According to r²SCAN+rVV10, C18H8B2N4S4 [P-1] has an electron DOS mass m_de of 6.6 m_e, an effective conduction band density of states (300 K) of 4.2e+20 per cm³, an energy separation between the two lowest conduction bands of 1.76 eV, a hole effective mass m_h* of 3.6 m_e, a hole density-of-states effective mass of 6.0 m_e and a VB effective density of states at 300 K of 3.7e+20 per cm³. At the r²SCAN+U level, ordered Na1.5Li1.5TiF6 [P-1] shows an electron DOS mass m_de of 15 m_e, an effective conduction band density of states (300 K) of 1.5e+21 per cm³, a splitting between the lowest CB and the next like-spin CB of 0.00 eV, an opposite-spin CB edge relative to the overall CB minimum of 0.65 eV, a hole density-of-states effective mass of 25 m_e and a VB effective density of states at 300 K of 3.2e+21 per cm³. At the r²SCAN+rVV10 level, Ac2PbAt2 [R-3m] shows an electron DOS mass m_de of 1.9 m_e, an effective conduction band density of states (300 K) of 6.4e+19 per cm³, an energy separation between the two lowest conduction bands of 1.48 eV, a hole effective mass m_h* of 1.4 m_e, a hole density-of-states effective mass of 3.4 m_e and a VB effective density of states at 300 K of 1.6e+20 per cm³. At the r²SCAN level, K2EuF6 [Immm] shows an electron DOS mass m_de of 15 m_e, an effective conduction band density of states (300 K) of 1.4e+21 per cm³, a splitting between the lowest CB and the next like-spin CB of 0.17 eV, an opposite-spin CB edge relative to the overall CB minimum of 3.84 eV, a hole effective mass m_h* of 9.2 m_e and a hole density-of-states effective mass of 11 m_e. At the r²SCAN+rVV10 level, C16H12BrFO2S [P-1] shows an electron DOS mass m_de of 7.3 m_e, an effective conduction band density of states (300 K) of 5e+20 per cm³, an energy separation between the two lowest conduction bands of 0.05 eV, a hole effective mass m_h* of 8.1 m_e, a hole density-of-states effective mass of 8.8 m_e and a VB effective density of states at 300 K of 6.6e+20 per cm³. At the r²SCAN level, MnPd2O6 [Pnnm] shows an electron DOS mass m_de of 0.76 m_e, an effective conduction band density of states (300 K) of 1.7e+19 per cm³, a splitting between the lowest CB and the next like-spin CB of 0.13 eV, a hole effective mass m_h* of 7.5 m_e, a hole density-of-states effective mass of 12 m_e and a VB effective density of states at 300 K of 1e+21 per cm³. According to r²SCAN, alpha-lead tetragermanate has an electron DOS mass m_de of 0.81 m_e, an effective conduction band density of states (300 K) of 1.8e+19 per cm³, an energy separation between the two lowest conduction bands of 0.49 eV, a hole effective mass m_h* of 8.0 m_e, a hole density-of-states effective mass of 11 m_e and a VB effective density of states at 300 K of 8.8e+20 per cm³. At the r²SCAN+rVV10 level, LaAuS2 [Pc] shows an electron DOS mass m_de of 0.58 m_e, an effective conduction band density of states (300 K) of 1.1e+19 per cm³, an energy separation between the two lowest conduction bands of 0.69 eV, a hole effective mass m_h* of 1.1 m_e, a hole density-of-states effective mass of 1.1 m_e and a VB effective density of states at 300 K of 2.9e+19 per cm³. At the r²SCAN level, KClF4 (potassium tetrafluorochlorate) [I4/mcm] shows an electron DOS mass m_de of 1.8 m_e, an effective conduction band density of states (300 K) of 5.9e+19 per cm³, an energy separation between the two lowest conduction bands of 0.24 eV, a hole density-of-states effective mass of 39 m_e, a VB effective density of states at 300 K of 6.1e+21 per cm³ and an E(VB) − E(VB−1) of 0.00 eV. According to r²SCAN, Lu2S3 (lutetium sulfide) [Pnma] has an electron DOS mass m_de of 0.45 m_e, an effective conduction band density of states (300 K) of 7.5e+18 per cm³, an energy separation between the two lowest conduction bands of 0.93 eV, a hole effective mass m_h* of 0.76 m_e, a hole density-of-states effective mass of 0.84 m_e and a VB effective density of states at 300 K of 1.9e+19 per cm³. At the r²SCAN+rVV10 level, Li3YSc2Te6 [C2/m] shows an electron DOS mass m_de of 1.3 m_e, an effective conduction band density of states (300 K) of 3.8e+19 per cm³, an energy separation between the two lowest conduction bands of 0.23 eV, a hole effective mass m_h* of 0.45 m_e, a hole density-of-states effective mass of 1.1 m_e and a VB effective density of states at 300 K of 2.7e+19 per cm³. According to r²SCAN+U+rVV10, Fe2RhCl8 [Cm] has an electron DOS mass m_de of 16 m_e, an effective conduction band density of states (300 K) of 1.5e+21 per cm³, a splitting between the lowest CB and the next like-spin CB of 0.02 eV, a hole effective mass m_h* of 12 m_e, a hole density-of-states effective mass of 8.5 m_e and a VB effective density of states at 300 K of 6.2e+20 per cm³. At the r²SCAN+rVV10 level, K2PuCl4F2 [C2/m] shows an electron DOS mass m_de of 16 m_e, an effective conduction band density of states (300 K) of 1.6e+21 per cm³, a splitting between the lowest CB and the next like-spin CB of 0.08 eV, an opposite-spin CB edge relative to the overall CB minimum of 1.21 eV, a hole effective mass m_h* of 6.5 m_e and a hole density-of-states effective mass of 6.6 m_e. At the r²SCAN+rVV10 level, K2CeSe3 [C2/m] shows an electron DOS mass m_de of 29 m_e, an effective conduction band density of states (300 K) of 3.9e+21 per cm³, an energy separation between the two lowest conduction bands of 0.00 eV, a hole effective mass m_h* of 4.5 m_e, a hole density-of-states effective mass of 12 m_e and a VB effective density of states at 300 K of 9.8e+20 per cm³. At the r²SCAN+rVV10 level, Cd(NH3)2F2 [C2/m] shows an electron DOS mass m_de of 0.47 m_e, an effective conduction band density of states (300 K) of 8e+18 per cm³, an energy separation between the two lowest conduction bands of 3.41 eV, a hole effective mass m_h* of 1.8 m_e, a hole density-of-states effective mass of 3.5 m_e and a VB effective density of states at 300 K of 1.6e+20 per cm³. According to r²SCAN+rVV10, tetragonal antiperovskite lithium hydroxide chloride has an electron DOS mass m_de of 0.51 m_e, an effective conduction band density of states (300 K) of 9.2e+18 per cm³, an energy separation between the two lowest conduction bands of 1.83 eV, a hole effective mass m_h* of 2.0 m_e, a hole density-of-states effective mass of 4.2 m_e and a VB effective density of states at 300 K of 2.2e+20 per cm³. According to r²SCAN, LaSnSbO6 [P312] has an electron DOS mass m_de of 0.47 m_e, an effective conduction band density of states (300 K) of 8e+18 per cm³, an energy separation between the two lowest conduction bands of 1.44 eV, a hole effective mass m_h* of 4.3 m_e, a hole density-of-states effective mass of 15 m_e and a VB effective density of states at 300 K of 1.5e+21 per cm³. At the r²SCAN+U level, Sr4Fe4O11 [Cmmm] shows an electron DOS mass m_de of 2.1 m_e, an effective conduction band density of states (300 K) of 7.9e+19 per cm³, a splitting between the lowest CB and the next like-spin CB of 0.00 eV, a hole effective mass m_h* of 0.87 m_e, a hole density-of-states effective mass of 1.3 m_e and a VB effective density of states at 300 K of 3.6e+19 per cm³. At the r²SCAN level, Cs2TlZn2F7 [I4/mmm] shows an electron DOS mass m_de of 0.58 m_e, an effective conduction band density of states (300 K) of 1.1e+19 per cm³, an energy separation between the two lowest conduction bands of 0.53 eV, a hole effective mass m_h* of 2.5 m_e, a hole density-of-states effective mass of 5.4 m_e and a VB effective density of states at 300 K of 3.2e+20 per cm³. At the r²SCAN level, NaLi2US4 [I-4m2] shows an electron DOS mass m_de of 13 m_e, an effective conduction band density of states (300 K) of 1.2e+21 per cm³, a splitting between the lowest CB and the next like-spin CB of 0.00 eV, a hole density-of-states effective mass of 33 m_e, a VB effective density of states at 300 K of 4.7e+21 per cm³ and a valence-band separation E_v1 − E_v2 within the VBM spin channel of 0.15 eV. According to r²SCAN+rVV10, C5H6N2O2S [P-1] has an electron DOS mass m_de of 7.0 m_e, an effective conduction band density of states (300 K) of 4.6e+20 per cm³, an energy separation between the two lowest conduction bands of 0.11 eV, a hole effective mass m_h* of 6.1 m_e, a hole density-of-states effective mass of 8.8 m_e and a VB effective density of states at 300 K of 6.6e+20 per cm³. At the r²SCAN+rVV10 level, K2TlRhBr6 [R-3] shows an electron DOS mass m_de of 4.0 m_e, an effective conduction band density of states (300 K) of 2e+20 per cm³, an energy separation between the two lowest conduction bands of 0.00 eV, a hole effective mass m_h* of 5.1 m_e, a hole density-of-states effective mass of 10 m_e and a VB effective density of states at 300 K of 8.2e+20 per cm³. At the r²SCAN+rVV10 level, AgTiF6 [C2/m] shows an electron DOS mass m_de of 31 m_e, an effective conduction band density of states (300 K) of 4.2e+21 per cm³, a splitting between the lowest CB and the next like-spin CB of 2.61 eV, a hole effective mass m_h* of 10 m_e, a hole density-of-states effective mass of 11 m_e and a VB effective density of states at 300 K of 8.8e+20 per cm³. At the r²SCAN+rVV10 level, La2YAuTe5 [Cmc21] shows an electron DOS mass m_de of 0.47 m_e, an effective conduction band density of states (300 K) of 8e+18 per cm³, an energy separation between the two lowest conduction bands of 0.30 eV, a hole effective mass m_h* of 0.28 m_e, a hole density-of-states effective mass of 0.39 m_e and a VB effective density of states at 300 K of 6.1e+18 per cm³. According to r²SCAN+U, Fe5Ti3O12 [P1] has an electron DOS mass m_de of 11 m_e, an effective conduction band density of states (300 K) of 8.8e+20 per cm³, a splitting between the lowest CB and the next like-spin CB of 0.01 eV, an opposite-spin CB edge relative to the overall CB minimum of 0.11 eV, a hole effective mass m_h* of 26 m_e and a hole density-of-states effective mass of 9.5 m_e. According to r²SCAN, Mg2C3 [C2/m] has an electron DOS mass m_de of 0.53 m_e, an effective conduction band density of states (300 K) of 9.7e+18 per cm³, an energy separation between the two lowest conduction bands of 0.49 eV, a hole effective mass m_h* of 1.2 m_e, a hole density-of-states effective mass of 2.2 m_e and a VB effective density of states at 300 K of 8.4e+19 per cm³. At the r²SCAN+U level, Fe2OF3 [Cmcm] shows an electron DOS mass m_de of 6.6 m_e, an effective conduction band density of states (300 K) of 4.3e+20 per cm³, a splitting between the lowest CB and the next like-spin CB of 0.00 eV, an opposite-spin CB edge relative to the overall CB minimum of 2.55 eV, a hole effective mass m_h* of 9.4 m_e and a hole density-of-states effective mass of 16 m_e. At the r²SCAN level, Li2Pb9(P4O13)2(P2O7)2 [P-1] shows an electron DOS mass m_de of 1.2 m_e, an effective conduction band density of states (300 K) of 3.3e+19 per cm³, an energy separation between the two lowest conduction bands of 0.23 eV, a hole effective mass m_h* of 16 m_e, a hole density-of-states effective mass of 7.8 m_e and a VB effective density of states at 300 K of 5.5e+20 per cm³. At the r²SCAN level, BiMg2HfO6 [R3] shows an electron DOS mass m_de of 0.43 m_e, an effective conduction band density of states (300 K) of 7.1e+18 per cm³, a splitting between the lowest CB and the next like-spin CB of 4.32 eV, an opposite-spin CB edge relative to the overall CB minimum of 4.02 eV, a hole effective mass m_h* of 4.9 m_e and a hole density-of-states effective mass of 10 m_e. At the r²SCAN level, AgGaSiO4 [I-4] shows an electron DOS mass m_de of 0.40 m_e, an effective conduction band density of states (300 K) of 6.4e+18 per cm³, an energy separation between the two lowest conduction bands of 4.96 eV, a hole effective mass m_h* of 5.1 m_e, a hole density-of-states effective mass of 15 m_e and a VB effective density of states at 300 K of 1.4e+21 per cm³. According to r²SCAN+rVV10, RbNpI2Br6 [P-1] has an electron DOS mass m_de of 5.8 m_e, an effective conduction band density of states (300 K) of 3.5e+20 per cm³, a splitting between the lowest CB and the next like-spin CB of 0.06 eV, a hole effective mass m_h* of 11 m_e, a hole density-of-states effective mass of 10 m_e and a VB effective density of states at 300 K of 8e+20 per cm³. According to r²SCAN, MnV4Se8 [F-43m] has an electron DOS mass m_de of 12 m_e, an effective conduction band density of states (300 K) of 1e+21 per cm³, a splitting between the lowest CB and the next like-spin CB of 0.00 eV, an opposite-spin CB edge relative to the overall CB minimum of 0.30 eV, a hole effective mass m_h* of 1.8 m_e and a hole density-of-states effective mass of 2.5 m_e.